{"formula": "dissociative electron attachment to gas-phase WOI2 yielding WI2⁻ + O", "xc": "CCSD(T)//ωB97X-D3(BJ)", "remark": "not checked against measurements; a large triples correction", "reaction threshold energy from thermochemistry at 0 K [eV]": 5.31}
{"formula": "antimonselite (Sb2Se3)", "case": "In incorporated on the Sb sublattice, on the 4c site with 5 Se neighbours at a mean 2.84 Å, with the pure elements as reservoirs", "xc": "r2SCAN+rVV10 with HSE06 band edges", "remark": "not checked against measurements", "formation energy ΔEf with the Fermi level at the center of the bandgap [eV]": -0.53, "energetically most favorable charge state, Fermi level halfway between VBM and CBM [e]": 0.00}
{"formula": "MoBr2* → MoBr* + Br* on Mo(321)", "xc": "harmonic transition-state theory on rev-vdW-DF2", "remark": "this method missed its lab check on barriers", "log10 of the forward rate constant in s⁻¹ at 200 °C": 11.7, "log10 of the forward rate constant in s⁻¹ at 300 °C": 11.8, "log10 of the forward rate constant in s⁻¹ at 400 °C": 11.9, "log10 of the backward rate constant in site⁻¹ s⁻¹ at 300 °C and unit coverages": 9.3}
{"formula": "polar orthorhombic (Pca2_1) ZrO2, La on 6.25% of cation sites, Ga on 6.25% of cation sites, compensating O vacancies on 3.12% of O sites", "case": "stress-free, one quasi-random Zr28La2Ga2O62 cell, single domain, axis 1 the long one and 3 along the polarization as counted from fluorite", "xc": "r2SCAN+rVV10", "remark": "not checked against measurements; the polar phase is strongly distorted", "elastic constant C11 [GPa]": 280, "elastic constant C22 [GPa]": 353, "elastic constant C33 [GPa]": 362, "elastic constant C23 [GPa]": 131, "elastic constant C13 [GPa]": 97, "elastic constant C12 [GPa]": 129}
{"formula": "zinc-blende GaAs", "sg": "F-43m", "case": "C incorporated on the As sublattice, charge -1, Td symmetry", "xc": "RPBE at r2SCAN's lattice", "mean C–Ga distance over 4 neighbors of the defect C atom in a 64-site cell with one k-point [Å]": 2.050}
{"formula": "(0001)-oriented β-Si3N4 with 6.0 NH2 and 6.0 NH surface species per nm²", "case": "band of the bend of NH bonded to two Si (the higher in wavenumber of 2 such; 2 modes per cell) at the reacting site after the step N-H* + SiMe2(NMe2)2 → N-SiMe(NMe2)2* + CH4, 1.5 nm² cell", "xc": "rev-vdW-DF2", "remark": "such values missed their lab check in r2SCAN+rVV10; the product may have lower forms", "harmonic band position averaged over modes with intensities as weights [cm-1]": 1181}
{"formula": "monoclinic ZrO2", "sg": "P21/c", "case": "F on O's site next to a vacancy of O, charge 0, spin 1/2, on the O site with 4 Zr at a mean 2.21 Å and the O site with 3 Zr at a mean 2.09 Å, about C1 symmetry, nucleus: Zr with 5 O at 2.11 to 2.23 Å and 1 F at 2.23 Å, with the most spin", "xc": "HSE", "remark": "hardly checked against measurements for such a metal; much of the isotropic part may be the PAW potential's error; the isotropic part is numerically unsure by about 3 MHz; the orbital term is left out, and may be large; the isotropic part lacks core polarization", "a_iso(⁹¹Zr) [MHz]": 47.0}
{"formula": "hole-induced peroxide defect (self-trapped holes, net charge +2) in amorphous In-Ga-Zn oxide of atomic ratio In:Ga:Zn = 2:1:3", "case": "mean over sites at the top of the valence band, Fermi level at the conduction band minimum, against the perfect film", "xc": "HSE", "remark": "a learned potential made the glass; not checked against measurements, and a related check on crystals missed", "formation energy in charge state +2 [eV]": 2.86}
{"formula": "O_i in a-InGaZnO4", "case": "at a site where it rests at charge 0 as a peroxide ion, with O bonded to Ga at 1.95 Å, Ga at 2.16 Å, and O bonded to Zn at 1.99 Å, Ga at 2.03 Å, Fermi level at the conduction band minimum, against ½O2", "xc": "HISS", "remark": "a learned potential made the glass; not checked against measurements, and a related check on crystals missed; a single hole may be bound too weakly; one site in one model; includes a lasting rearrangement of the glass", "formation energy in charge state -1 [eV]": 0.27}
{"formula": "methylated amorphous SiO2 (a model of SiOCH), with 2.8 Si-CH3 and 1.4 OH per nm²", "case": "reaction O-H* + Ru(chd)(CO)3 → O-Ru(CO)3(chd·H)* (Ru(chd)(CO)3 = tricarbonyl(1,3-cyclohexadiene)ruthenium), 1.45 nm² cell", "xc": "r2SCAN+rVV10", "remark": "one patch of a glass that a learned potential made; the slab may have a lower form", "Bader net atomic charge of the reacting O at the saddle point [e]": -1.53, "Bader net atomic charge of the reacting H at the saddle point [e]": 0.17, "Bader net atomic charge of the reacting Ru at the saddle point [e]": 0.97, "Bader net atomic charge of the reacting C at the saddle point [e]": -0.12}
{"formula": "ZrO2 (polar orthorhombic Pca2₁) doped with Gd on 6.25% of the cation sublattice and charge-balanced by vacancies on 1.56% of O sites", "case": "(111) film at -2% biaxial strain, one quasi-random Zr30Gd2O63 cell, uniform polarization reversal with oxygen crossing the cation planes, through Pbcm", "xc": "r2SCAN+rVV10", "remark": "the polar phase is strongly distorted", "average anion displacement relative to the cations [Å]": 0.804, "effective charge per anion over the polarization reversal path [e]": -1.99}
{"formula": "gaseous IrBr(CO)2⁺", "case": "doublet, cation of: bromodicarbonyliridium", "xc": "ωB97X-D3(BJ)", "ZPVE [eV]": 0.488, "lowest vibrational frequency in the harmonic approximation [cm-1]": 57, "highest harmonic vibrational frequency [cm-1]": 2296}
{"formula": "(110)-stacked superlattice of perovskite-structured SrTiO3 and BaZrO3", "case": "3 and 1 cation planes in turn, stress-free, space group Pmc21", "xc": "r2SCAN+rVV10", "remark": "not checked against measurements", "average Sr bond length [Å]": 2.767, "length of the shortest bond to any strontium atom [Å]": 2.577, "ECoN(Sr)": 11.1, "maximum deviation of strontium from its ideal crystallographic position [Å]": 0.18, "average Ba bond length [Å]": 2.845, "length of the shortest bond to any barium atom [Å]": 2.749}
{"formula": "the aqueous cleavage of the Si-N bond of SiF3-NHSiH3 (a cluster model of silicon nitride) by water (helped by NH3)", "case": "3 further explicit waters, etchant at 1 mol/L, an alternative to the lowest path found, associative path", "xc": "LC-ωPBE-D3(BJ)/SMD//B3LYP-D4", "remark": "this method missed its lab check; the vibrations don't confirm a saddle; ωB97M-V's Si-N barriers are far below those from measured etch rates", "Gibbs energy of activation at 25 °C taken as the largest increase from the reactants or any preceding minimum [kJ/mol]": 31.5}
{"formula": "reaction RuCp(CO)* → Ru(Cp)* + CO* on Ru(0001)", "xc": "RPBE//rev-vdW-DF2", "remark": "this method puts whole depositions too far uphill", "reaction energy for separately adsorbed reactants and products [eV]": -0.29}
{"formula": "polar orthorhombic (Pca21) Hf0.5Zr0.5O2 with Co on 6.25% of the cation sites and compensating vacancies on 3.12% of the O sites", "case": "stress-free, one quasi-random Hf15Zr15Co2O62 cell", "xc": "HSE", "remark": "not checked against measurements", "a lattice parameter [Å]": 5.232, "b lattice parameter [Å]": 5.050, "cell length c [Å]": 5.086}